According to PET-OMat-S (machine-learned potential), Li substituting for Cu (6-fold site) in CuFeSb [R-3m] (1 in 8) has an energy of substitution of -0.34 eV.